Relaxed structures from a DFT study of the gas-phase ligand exchange Ir(Me-amd)(CO)2 + AlCl3 → IrCl(CO)2 + Al(Me-amd)Cl2; Me-amd: N,N'-dimethylacetamidinate

They can include metastable forms and fragments. Learned potentials proposed many of the starting structures.

The reactants' complex (1 Al, 6 C, 3 Cl, 9 H, 1 Ir, 2 N and 2 O atoms, singlet), relaxed in ωB97X-D3(BJ):
24
pbc="F F F"
Ir -0.799 0.636 -1.425
C -2.427 -0.888 0.974
H -2.278 -1.172 2.025
H -2.701 -1.784 0.397
H -3.253 -0.165 0.908
N -1.242 -0.309 0.381
C -0.086 -0.166 0.917
C 0.343 -0.412 2.323
H 0.626 0.544 2.792
H 1.235 -1.058 2.315
H -0.448 -0.877 2.921
N 0.828 0.277 -0.077
C 1.768 1.343 0.327
H 2.343 1.639 -0.559
H 1.223 2.221 0.705
H 2.476 0.981 1.088
C -2.444 0.741 -2.278
O -3.478 0.787 -2.766
C -0.02 1.57 -2.844
O 0.449 2.172 -3.692
Al 1.757 -1.206 -0.955
Cl 3.183 -1.837 0.499
Cl 0.286 -2.691 -1.313
Cl 2.66 -0.346 -2.662

An intermediate (1 Al, 6 C, 3 Cl, 9 H, 1 Ir, 2 N and 2 O atoms, singlet), relaxed in ωB97X-D3(BJ):
24
pbc="F F F"
Ir -1.332 -0.07 -1.713
C -2.252 -0.434 1.137
H -2.597 0.498 1.617
H -2.112 -1.206 1.909
H -3.051 -0.781 0.468
N -1.045 -0.225 0.341
C 0.131 -0.048 0.901
C 0.275 0.127 2.392
H 0.701 1.119 2.604
H 0.974 -0.62 2.795
H -0.678 0.045 2.924
N 1.234 -0.011 0.143
C 2.5 0.427 0.738
H 3.258 0.503 -0.054
H 2.407 1.423 1.197
H 2.884 -0.285 1.487
C -1.561 0 -3.581
O -1.686 0.033 -4.712
C -1.923 1.667 -1.516
O -2.258 2.751 -1.371
Al 1.479 -0.868 -1.505
Cl -0.285 -2.218 -1.857
Cl 1.871 0.431 -3.128
Cl 3.064 -2.254 -1.217
